First-principles data

At the DFT-PBEsol level, Pd3PtS4 (space group Fmmm) shows an energy of formation of -0.42 eV per atom. According to DFT (LDA), ordered In0.75Ga0.25Te0.5Se0.5 (space group C2) (remark: doubtful: it includes the strain energy of another functional's geometry) has an energy of formation of -0.32 eV per atom.